{"compound": "TiN(100) (clean surface)", "system": "surface Ti atom (bonded to 5 N, and to N of the adsorbate; 0.1 Å below the adsorbate-free surface's top heavy atom) beside intact adsorbed MeNH2, coverage = 0.86/nm2", "method": "PBEsol ΔSCF on r²SCAN+rVV10 geometries", "remark": "its lab check passed, but had no case like this; its calibration, in a metal, may not carry over", "Ti 2p3/2 BE (vs. E_F, one-point calibration to experiment) [eV]": 454.87}